DFT results

| compound | case | functional | remark | result |
|---|---|---|---|---|
| amorphous In-Ga-O with In:Ga = 1:2 | Ga atom (with a share of the trapped electrons; neighbours O at 1.83, 1.90 and 1.96 Å; nearest metal Ga at 2.41 Å; 2.01 Å from the defect) at an O vacancy (charge 0; the missing O was bonded to 3 Ga; nearest metals Ga at 1.6 Å, Ga at 2.0 Å, Ga at 2.1 Å, In at 3.3 Å and Ga at 3.4 Å) | r2SCAN meta-GGA | not checked against measurements; a learned potential made the glass; includes a lasting rearrangement of the glass; with the core hole its sign may differ | initial-state gallium 1s core-electron binding energy minus its mean value in the film without defects -0.29 eV; initial-state Ga 1s core-level shift (CLS) from the same atom's binding energy in the pristine structure -0.01 eV |
| amorphous Ga-Zn-O with Ga:Zn = 1:1 | Ga atom (bonded to 4 O; 3.57 Å from the defect) at an O vacancy holding one H (charge +1; as H on metal; the missing O was bonded to 2 Ga and 1 Zn; nearest metals Ga at 1.8 Å, Ga at 2.7 Å, Zn at 3.0 Å, Zn at 3.5 Å and Ga at 3.6 Å) | r2SCAN meta-GGA | not checked against measurements; a learned potential made the glass; without the cell's charged background, about 0.2 eV higher per unit of positive charge; with the core hole its sign may differ | initial-state gallium 1s core-electron binding energy minus its mean value in the film without defects -0.09 eV; initial-state Ga 1s core-level shift (CLS) from the same atom's binding energy in the pristine structure -0.08 eV |
| amorphous Ga-Zn-O with Ga:Zn = 2:1 | Ga atom (bonded to 4 O; 3.51 Å from the defect) at an O vacancy (charge 0; the missing O was bonded to 2 Ga and 1 Zn; nearest metals Zn at 1.3 Å, Ga at 1.6 Å, Ga at 2.8 Å, Ga at 3.2 Å and Ga at 3.5 Å) | r2SCAN meta-GGA | not checked against measurements; a learned potential made the glass; includes a lasting rearrangement of the glass; with the core hole its sign may differ | initial-state gallium 1s core-electron binding energy minus its mean value in the film without defects 0.05 eV; initial-state Ga 1s core-level shift (CLS) from the same atom's binding energy in the pristine structure 0.56 eV |
| amorphous In-Ga-O with In:Ga = 1:5 | Ga atom (bonded to 5 O; 2.21 Å from the defect) at an O vacancy holding one H (charge +1; as H on metal; the missing O was bonded to 3 Ga; nearest metals Ga at 1.7 Å, Ga at 2.1 Å, Ga at 2.2 Å, Ga at 3.4 Å and Ga at 3.6 Å) | r2SCAN meta-GGA | not checked against measurements; a learned potential made the glass; the structure isn't a minimum in HSE06; without the cell's charged background, about 0.2 eV higher per unit of positive charge; with the core hole its sign may differ | initial-state gallium 1s core-electron binding energy minus its mean value in the film without defects 0.43 eV; initial-state Ga 1s core-level shift (CLS) from the same atom's binding energy in the pristine structure 0.25 eV |
| Ga₂O₃ in the amorphous state | Ga atom (neighbours O at 1.82, 1.88, 1.88, 1.99 and 2.18 Å; nearest metal Ga at 2.79 Å), quenched, defect-free, sample ID 7 | r2SCAN meta-GGA | not checked against measurements; a learned potential made the glass | initial-state gallium 1s core-electron binding energy minus its mean value in the film without defects -0.23 eV |
| amorphous Ga-Zn-O with Ga:Zn = 5:1 | Ga atom (neighbours O at 1.88, 1.92, 1.93 and 1.98 Å; H at 1.66 Å; nearest metal Ga at 2.80 Å; 1.66 Å from the defect) at interstitial H (charge -1; as H on metal; nearest metals Ga at 1.7 Å, Ga at 1.9 Å, Ga at 2.7 Å, Ga at 3.3 Å and Ga at 3.4 Å) | r2SCAN meta-GGA | not checked against measurements; a learned potential made the glass; usually not the lowest form at this charge; without the cell's charged background, about 0.2 eV higher per unit of positive charge; with the core hole its sign may differ | initial-state gallium 1s core-electron binding energy minus its mean value in the film without defects -0.12 eV; initial-state Ga 1s core-level shift (CLS) from the same atom's binding energy in the pristine structure -0.32 eV |